1. HgZnCd₄S₃Te₃ (Cm): mBEEF (remark: doubtful: it includes the strain energy of another functional's geometry) E_mix (ref. Cd₄Hg₂S₃Te₃ and Cd₄Zn₂S₃Te₃, both Cm) -4.373 meV per atom